Calculated properties

RPBE predicts that a Cu vacancy in Cu$_{3}$Al (space group Pmmn) (cell chosen so that a < b) (remark: the same calculation in r2SCAN missed its lab check on diffusion in compounds) has an energy barrier for migration in the a direction, E$_{m}$ of 0.74 eV, an activation energy for diffusion along a (formation + migration), stoichiometric crystal at 300 °C of 1.62 eV, a migration barrier along b of 0.71 eV, an E$_{f}$ + E$_{m}$ for diffusion along [010], stoichiometric crystal at 300 °C of 1.59 eV, a b-direction migration barrier E$_{m}$ (reference: lowest metastable intermediate on the path) of 0.68 eV and a migration barrier along c of 0.75 eV.

ωB97M-V//r2SCAN+rVV10 predicts that SiMe3(NMe2) adsorbed on hydroxylated monoclinic HfO2(-111), with 2.3 terminal OH, 2.3 bridging OH and 2.3 H2O per nm² (molecular adsorbate, areal density 0.76 nm⁻²) (remark: not checked against measurements) has an E$_{ad}$ (negative values indicate attraction to the surface) of -0.82 eV.

HSE gives an N dangling bond (backed by three Ga) near the interface of Al2SiO5 on GaN(0001) (1.1 Å into the GaN from interface 2, the N face, (000-1), of GaN against Al2SiO5, total charge 0, reaction: N• + H2 → N-H + H) (remark: one path at one site in one model; the start was held apart, and is no minimum; the released atom ends up bonded, not free; not checked against measurements) a reaction energy, ΔE of -0.97 eV.

PBE0-D3(BJ) gives the gas-phase reaction Pb(OMe)4 → PbH(OMe)3 + HCHO (remark: not checked against measurements) a ΔrH(298 K) of 60.3 kJ mol⁻¹ and a ΔrS(298 K, 1 bar) of 141 J/(mol K).

HSE06-D3(BJ)//r2SCAN+rVV10 with a CCSD(T) cluster correction predicts that the etch step (*Si)3Si• + NF3(g) → (*Si)3SiF + NF2(g) (the dangling bond taking F from NF3) on H-Si(111) surface with each top Si atom singly terminated (1.15 nm² supercell) (remark: not checked against measurements) has an adsorption energy ΔE$_{ads}$ of the unreacted species (more negative = more strongly bound) of -0.12 eV, a ΔE (separated reactants → separated products) of -3.34 eV, an energy of the adsorbed products relative to the separated reactants of -3.44 eV and a desorption energy of the gas-phase product of 0.11 eV.

r2SCAN+rVV10 predicts that MoCl5 adsorbed on a full inhibitor layer of N,N-dimethylaniline (bound by PhNMe2 → C8H10N* + ½ H2; 2.0 per nm²), less one molecule per cell, on bare Mo(110) surface (1.54 nm² surface unit cell) (remark: not checked against measurements) has an E$_{ads}$ of the molecule (negative = bound) of -6.77 eV.

harmonic transition-state theory on rev-vdW-DF2 predicts that the elementary step SiH$_{3}$N(CH$_{3}$)$_{2}$* + * → N(CH$_{3}$)$_{2}$* + SiH$_{3}$* on Si-terminated Mo$_{5}$Si$_{3}$(110) (remark: this method missed its lab check on barriers; further bonds break past the saddle) has a lg(k$_{fwd}$/s⁻¹) at 200 °C of 6.0, a lg(k$_{fwd}$/s⁻¹) at 300 °C of 7.0, a lg(k$_{fwd}$/s⁻¹) at 400 °C of 7.7, a log10 of the backward rate constant in site⁻¹ s⁻¹ at 300 °C and unit coverages of 0.3 and a reactive sticking coefficient at 300 °C (log10) of 0.0.

r2SCAN+rVV10 predicts that SiH2Cl2 adsorbed on pristine Ge(100) with tilted dimers in a p(2×2) arrangement (1.28 nm² surface unit cell) has a closest approach of the molecule's Cl to any surface Ge atom of 2.67 Å and a maximum adsorption-induced Si–Cl bond stretching in the molecule of 4 %.